Calculations on a (001)-oriented surface of orthorhombic Hf3Co2Ge3 in Cmcm (film thickness 19.7 Å) with PBE (remark: doubtful: it includes the strain energy of another functional's geometry) yield a surface energy σ of 1.6 J/m².